Simulation summary

At the HSE06-D3(BJ)//r2SCAN+rVV10 level, the etch step (*O)2Si(CH3)2 + HCl(g) → (*O)2SiCl(CH3) + CH4(g) (HCl replacing CH3) on amorphous SiO2 with a surface Si-CH3 density of 4.1 nm⁻² (Si site, starting coordination 2 O (1.64, 1.65 Å) + 2 C (1.84, 1.85 Å), rupture of the 1.84 Å bond, lateral cell area 1.45 nm²) (remark: r2SCAN+rVV10 missed its lab check on barriers; may include the release of crowding strain; one patch of a glass that a learned potential made; one site of one small amorphous model) shows an activation energy from the adsorbed state of 1.88 eV, a barrier height relative to the separated reactants of 1.55 eV and a ΔE‡_rev (adsorbed products → TS) of 3.07 eV. At the optB88-vdW//r2SCAN+rVV10 level, the reaction Mo(NtBu)2(NMe2)2 → Mo(NtBu)2(NMe2)* + NMe2* (Mo(NtBu)2(NMe2)2 = bis(tert-butylimido)bis(dimethylamido)molybdenum) on clean Cu(111) surface (cell footprint 1.48 nm²) (remark: r2SCAN+rVV10 missed its lab check on barriers) shows an activation barrier from the adsorbed state of 0.78 eV and a TS energy relative to separated reactants of -0.65 eV. At the RPBE//r2SCAN+rVV10 level, the ligand transfer F* + SiHCl(CH3)2 → H* + SiFCl(CH3)2, which hands H to a top Hf atom (originally bonded to 5 F and 1 O) on amorphous HfO2 with 6.7 F per nm² (1.19 nm² cell) (remark: r2SCAN+rVV10 missed its lab check on barriers; a higher saddle may lie on the way; one patch of a glass that a learned potential made; the barrier may be largely the molecule's release from another site; the surface is metastable, as it has a lower form; this method's largest rise lies between other states) shows an activation energy from the adsorbed state of 0.95 eV, a TS energy relative to separated reactants of 1.10 eV, a barrier for the reverse step, starting from the adsorbed products of -0.12 eV and an overall energy barrier, desorption included (largest energy rise from any state to any later state) of 1.22 eV. At the HSE06-D3(BJ)//r2SCAN+rVV10 level, the reaction O-H* + AlMe2(OiPr) → O-AlMe(OiPr)* + CH4 (AlMe2(OiPr) = isopropoxodimethylaluminium) on amorphous Al2O3 with 7.2 OH per 100 Å² of surface (cell footprint 1.11 nm²) (remark: r2SCAN+rVV10 missed its lab check on barriers; includes a surface proton's move; one patch of a glass that a learned potential made; the slab has a lower form) shows an activation barrier from the adsorbed state of 0.78 eV. According to RPBE//r2SCAN+rVV10, the etch step (*Si)2(*SiH)SiH + H2O(g) → (*Si)(*SiH)SiH(OH) + *SiH (H2O breaking the Si-Si back bond) on (2×1)-reconstructed Si(100) carrying one H on every dimer atom (simulation cell with a 1.18 nm² cross-section parallel to the surface) (remark: r2SCAN+rVV10 missed its lab check on barriers) has an activation energy from the adsorbed state of 1.60 eV, a TS energy relative to separated reactants of 1.71 eV, an Ea,rev of 1.31 eV and a max_(i<j) (Ej − Ei) along the reaction path of 1.71 eV. According to RPBE//r2SCAN+rVV10, the etch step (*N)SiF3 + HF(g) → *NH + SiF4(g) (HF breaking the last Si-N back bond; once the site has reacted with 2 HF) on β-Si3N4(0001) with 6.0 OH and 6.0 NH per nm² (1.50 nm² cell) (remark: r2SCAN+rVV10 missed its lab check on barriers; a higher saddle may lie on the way; the reference surface relaxed to a lower form; the surface is metastable, as it has a lower form) has an activation energy from the adsorbed state of 1.18 eV, a barrier height relative to the separated reactants of 0.82 eV and a ΔE‡_rev (adsorbed products → TS) of 1.80 eV. At the HSE06-D3(BJ)//r2SCAN+rVV10 level, the reaction Ge (adatom) + Si (top layer) → Ge (top layer) + Si (adatom) (an adatom's exchange into the top layer) on clean Si(001) 2×1 (cell cross-section 2.36 nm² parallel to the surface) (remark: not checked against measurements; a bare dimer is flat rather than buckled in some state; a structure isn't fully relaxed; its electronic state is in doubt; the path was followed in a higher electronic state) shows an activation barrier of 0.83 eV and a reverse reaction barrier of 0.35 eV. At the HSE06-D3(BJ)//r2SCAN+rVV10 level, the reaction H2S(g) → SH* + H* (dissociative adsorption; SH goes to the Ga atom and H to the As atom) at a threefold atom at the trench's edge and the dimer atom that it bears (bare Ga and bare As) on clean GaAs(001)-β2(2×4) (cell cross-section 2.55 nm² parallel to the surface) (remark: r2SCAN+rVV10 missed its lab check on barriers) shows an activation energy from the adsorbed state of 0.81 eV, a transition state energy with respect to the isolated reactants of -0.08 eV and a reverse reaction barrier of 1.11 eV. According to rev-vdW-DF2//r2SCAN+rVV10, the ligand transfer F* + SiCl4 → Cl* + SiFCl3, which hands Cl to a top Ga atom (originally bonded to 3 F and 2 O) on fluorinated β-Ga2O3 (010) surface with an F coverage of 11.6 nm⁻² (simulation cell with a 1.37 nm² cross-section parallel to the surface) (remark: r2SCAN+rVV10 missed its lab check on barriers; the surface is metastable, as it has a lower form) has an activation energy from the adsorbed state of 0.38 eV, a TS energy relative to separated reactants of -0.13 eV and a barrier for the reverse step, starting from the adsorbed products of 0.48 eV. At the rev-vdW-DF2//r2SCAN+rVV10 level, the reaction N-H* + Hf(NMe2)4 → N-Hf(NMe2)3* + HNMe2 (first ligand exchange) on GaN(10-10) passivated with NH2 on Ga and H on N, one on each top-layer atom (cell cross-section 0.99 nm² parallel to the surface) (remark: r2SCAN+rVV10 missed its lab check on barriers) shows an activation energy from the adsorbed state of 0.69 eV, a transition state energy with respect to the isolated reactants of -0.19 eV, a ΔE‡_rev (adsorbed products) of 0.51 eV and an overall activation energy, largest rise from any state to a later one, with desorption included of 0.69 eV. According to RPBE//r2SCAN+rVV10, the reaction SiCl2(g) + H* → SiHCl2* (insertion in a surface bond) at a surface Si atom on H-covered 4H-SiC(11-20) (1.07 nm² cell) (remark: not checked against measurements) has an activation energy from the adsorbed state of 1.03 eV, a transition state energy with respect to the isolated reactants of 1.09 eV, a reverse reaction barrier of 1.78 eV and a ΔE‡_overall, largest rise from any state to a subsequent one of 1.09 eV. At the r2SCAN+rVV10 level, the reaction O-H* + ZrCp(NMe2)3 → O-Zr(C5H5)(NMe2)2* + HNMe2 (first ligand exchange) on hydroxylated h-La2O3(0001) with 10.0 OH/nm² (cell cross-section 1.20 nm² parallel to the surface) (remark: this method missed its lab check on barriers) shows an activation energy from the adsorbed state of 0.27 eV, a transition state energy with respect to the isolated reactants of -1.17 eV, a ΔE‡_rev (adsorbed products) of 0.72 eV and an overall activation energy, largest rise from any state to a later one, with desorption included of 0.54 eV. According to r2SCAN+rVV10, the reaction BH2* → BH* + H* (decomposition of an adsorbed fragment; the group's H moves to a surface Ge atom that is two bonds from its site, and its B atom bonds to a surface Ge atom that is bonded to its site) at the two atoms of one dimer (Ge-BH2 and Ge-H) on otherwise bare Ge(001)-(2×1) strained −3.0% in plane (cell cross-section 2.41 nm² parallel to the surface) (remark: this method missed its lab check on barriers; the surface rearranged as it relaxed) has an activation barrier of 1.63 eV and a reverse reaction barrier of 1.07 eV.